First-principles data

CdSiP2 (P3m1)
functional: DFT (LDA)
formation energy from the elements: 0.01 eV atom⁻¹
measured: CdSiP2 (I-42d): formation enthalpy -108.8 kJ/mol

Hf₂AlC MAX phase (P6₃/mmc)
functional: MACE-MPA-0 (machine-learned potential)
formation energy from the elements: -0.74 eV atom⁻¹

Li₄Au₂GePb (R3m)
functional: PBEsol+D3(BJ)
remark: doubtful: it includes the strain energy of another functional's geometry
formation energy from the elements: -0.48 eV atom⁻¹

Ca₂BiNbO₆ (Pmm2)
functional: r2SCAN+rVV10
formation energy from the elements: -2.55 eV atom⁻¹

Rb₂PtC₂ (P3̄m1)
functional: r2SCAN+rVV10
formation energy from the elements: -0.17 eV atom⁻¹

In2AuAlSb4 (P-4m2)
functional: MACE-MPA-0 (machine-learned potential)
formation energy from the elements: -0.07 eV atom⁻¹

Cd₂HfZrO₆ (I4/m)
functional: DFT-PBE
formation energy from the elements: -2.40 eV atom⁻¹

PtPdTe4 (P2/m)
functional: PET-OMat-S (machine-learned potential)
remark: doubtful: it includes the strain energy of another functional's geometry
formation energy from the elements: -0.38 eV atom⁻¹